## KSrBi in F-43m
DFT-LDA results
calculated E_gap: 0.83 eV

## CdZn4SSe4 in I-4m2
HSEsol results
calculated E_gap: 2.07 eV

## FrBaF3 in R3c, #161
TASK results
calculated E_gap: 8.76 eV

## CaRhGa3 in I4mm
r²SCAN results
calculated E_gap: 0.00 eV